* GeSSe [#14], ultrathin sheet, 2 layers: HSE06+D3 cleavage energy 0.2 J/m²
* CrAlSe3 [P21/m], sheet, 1 layer: r2SCAN+rVV10 cleavage energy 0.2 J/m²
* W₂Mo₃S₉Se [#8], ultrathin sheet, 1 layer: rVV10 cleavage energy 0.5 J/m²
* TaW2S6 [Cm], sheet, 2 layers: rVV10 cleavage energy 0.5 J/m²
* ordered GaTe₀.₅Se₀.₅ [#12], ultrathin sheet, 2 layers: r2SCAN+rVV10 cleavage energy 0.2 J/m²
* PdSnSe₄ [#12], ultrathin sheet, 2 layers: r2SCAN+D3(BJ) cleavage energy 0.4 J/m²
* Ag₂MoBr₆ [#148], ultrathin sheet, 1 layer: rVV10 cleavage energy 0.3 J/m²
* La2SnI2 [P-3m1], sheet, 2 layers: PET-OMat-S+D3(BJ) (machine-learned potential) cleavage energy 0.2 J/m²
* MnGeCl₄ [#12], ultrathin sheet, 1 layer: r2SCAN+rVV10 cleavage energy 0.2 J/m²
* YClBr₂ [#12], ultrathin sheet, 2 layers: PET-OMat-S+D3(BJ) (machine-learned potential) cleavage energy 0.2 J/m²
* Sn3S2Se4 [C2/m], sheet, 2 layers: r2SCAN+D3(BJ) cleavage energy 0.3 J/m²
* Zr2TiS3Se3 [Cm], sheet, 2 layers: rVV10 cleavage energy 0.4 J/m²
* Ca2PbI6 [P-31m], sheet, 2 layers: rVV10 cleavage energy 0.2 J/m²
* ZrSn₃S₇Se [#6], ultrathin sheet, 1 layer: rVV10 cleavage energy 0.3 J/m²
* Hf₂PSe₂ [#166], ultrathin sheet, 1 layer: rVV10 cleavage energy 0.5 J/m²
* ordered GaTe₀.₅S₀.₅ [#186], ultrathin sheet, 1 layer: PET-OMat-S+D3(BJ) (machine-learned potential) cleavage energy 0.3 J/m²
* Bi₂O₂ClBr [#99], ultrathin sheet, 2 layers: rev-vdW-DF2 cleavage energy 0.3 J/m²
* rhombohedral tungsten(IV) sulfide, ultrathin sheet, 4 layers: rev-vdW-DF2 cleavage energy 0.4 J/m²
* HfSn₂S₄Se₂ [#12], ultrathin sheet, 1 layer: BEEF-vdW cleavage energy 0.2 J/m²
* SbTeBr [#156], ultrathin sheet, 5 layers: r2SCAN+D3(BJ) cleavage energy 0.4 J/m²
* ZnPS₃ [#148], ultrathin sheet, 1 layer: BEEF-vdW cleavage energy 0.2 J/m²
* TeO₃ (tellurium(VI) oxide) [#12], ultrathin sheet, 1 layer: rVV10 cleavage energy 0.3 J/m²
* LaH₂I [#166], ultrathin sheet, 2 layers: rVV10 cleavage energy 0.3 J/m²
* BiSeBr (bismuth selenide bromide) [#186], ultrathin sheet, 2 layers: PET-MAD-S 1.6+D3(BJ) (machine-learned potential) cleavage energy 0.3 J/m²
* NbMo₂Se₄Te₂ [#8], ultrathin sheet, 1 layer: rVV10 cleavage energy 0.4 J/m²
* V₂O₅ (vanadia) [#14], ultrathin sheet, 2 layers: r2SCAN+D3(BJ) cleavage energy 0.4 J/m²
* BiIn₃Te₆ [#11], ultrathin sheet, 2 layers: rVV10 cleavage energy 0.4 J/m²
* Sr₂ZnO₂I₂ [#139], ultrathin sheet, 3 layers: r2SCAN+D3(BJ) cleavage energy 0.3 J/m²
* TaMoReS₆ [#8], ultrathin sheet, 1 layer: HSE06+D3 cleavage energy 0.3 J/m²
* CaO4Cl2 [Ccce], sheet, 1 layer: rVV10 cleavage energy 0.4 J/m²
* Ta₅Te₂ [#139], ultrathin sheet, 2 layers: r2SCAN+D3(BJ) cleavage energy 0.7 J/m²
* HgNO₃I [#62], ultrathin sheet, 2 layers: r2SCAN+D3(BJ) cleavage energy 0.2 J/m²